- Zn2ZrF8 in C2/m, (110) slab, 11.2 Å film: vdW-DF3-opt2 conduction band minimum below the vacuum level 4.41 eV
- cadmium difluoride in P42/mnm, (110) slab, 18.1 Å film: r2SCAN conduction band minimum below the vacuum level 5.23 eV; vs measured: CdF2 (fluorite, Fm-3m): electron affinity 4 eV (single crystal, photoemission yield)
- CdO in Pm-3n, (111) surface, 7.2 Å film: PBEsol conduction band minimum below the vacuum level 4.93 eV
- Hf2TiSe6 in P-31m, 2D slab, 4 layers: MS1 conduction band minimum below the vacuum level 5.19 eV
- SnGe5S4Se8, sheet: r²SCAN+D3(BJ) conduction band minimum below the vacuum level 5.58 eV
- ordered Hg0.2Zn0.8Te in Imm2, (100) slab, 4.3 Å film: PBEsol conduction band minimum below the vacuum level 3.30 eV
- KTlSe2 in I4/mcm, (100) slab, 12.0 Å film: TASK conduction band minimum below the vacuum level 4.02 eV
- In2AsBi in I-42d, (110) surface, 6.9 Å film: sX-LDA conduction band minimum below the vacuum level 4.44 eV
- germanium(IV) oxide in Pnma, (100) slab, 9.7 Å film: HSE06 conduction band minimum below the vacuum level 3.57 eV
- ordered CdS0.8Se0.2 in R-3m, (11-20) slab, 7.7 Å film: r²SCAN+D4 conduction band minimum below the vacuum level 4.73 eV
- lanthanum diarsenide in P21/c, (001) slab, 10.2 Å film: HISS+SOC conduction band minimum below the vacuum level 3.07 eV
- ordered Mg0.5Zn0.5SiO3 in C2/c, (001) slab, 9.9 Å film: PBEsol conduction band minimum below the vacuum level 4.09 eV